Simulation summary

- Hf3Ge in I-4: DFT-r2SCAN states at Fermi level with spin-orbit coupling 0.79 per eV per atom
- Pt3Sb2S2 in I213: DFT-r2SCAN states at Fermi level with spin-orbit coupling 0.21 per eV per atom
- PtMgLa3 in C2/m: DFT-r2SCAN states at Fermi level with spin-orbit coupling 0.90 per eV per atom, cohesive energy with spin-orbit coupling 4.22 eV/atom
- Sn4Ir3RhCa2 in P-4m2: DFT-r2SCAN states at Fermi level with spin-orbit coupling 0.44 per eV per atom